{"compound": "Li₂VPO₄F₂", "space_group": "No. 62", "method": "HSE06 hybrid DFT", "formation energy from the elements [eV/atom]": -2.78}
{"compound": "Zr3TaW2TcNiC4", "space_group": "P4mm", "method": "DFT (PBEsol)", "formation energy from the elements [eV/atom]": -0.54}
{"compound": "sodium lithium palladium selenide (NaLiPdSe₂)", "space_group": "No. 36", "method": "r2SCAN+rVV10", "formation energy from the elements [eV/atom]": -0.94}
{"compound": "aluminum carbide (Al₂C)", "space_group": "No. 148", "method": "r2SCAN meta-GGA", "formation energy from the elements [eV/atom]": -0.12}